| Compound | Space group | Theory | ε′(633 nm) | Imaginary part of the relative permittivity at 633 nm |
|---|---|---|---|---|
| V$_{12}$Pt$_3$Si (vanadium platinum silicide) | Pmmm | r²SCAN | -6.7 | 42 |